Calculated properties

1. AlN(0001), with three F for every four top Al atoms, recoil ejection of AlF from the surface, kick along the outward normal to the group AlF as a whole, which has 3 Al-N bonds to the surface and whose Al lies 1.67 Å below the highest atom, 1.00 nm² cell at 0 K, one trajectory after a recoil of 13.59 eV: r²SCAN molecular dynamics largest force drawing AlF back toward the surface 6.77 eV/Å, distance risen by the AlF when the restoring force peaks 1.12 Å, polar emission angle of AlF on clearing the surface 12 degrees, E$_{∥}$ of AlF as it clears the surface 0.05 eV, KE_rot + KE_vib of AlF as it clears the surface 0.03 eV, kinetic energy E$_{k}$ of the slab as the AlF comes free of the surface 2.37 eV